Simulation summary

Formula; Symmetry; Case; Functional; AFM transition temperature T_N from linear-response J_ij [K]
Ca₂CrOsO₆; P2₁/m, monoclinic; -; r2SCAN linear response, Monte Carlo; 359
Cs₃Co₂Fe₃O₁₀; C2, monoclinic; transition: Néel; r2SCAN+U linear response, Monte Carlo; 1225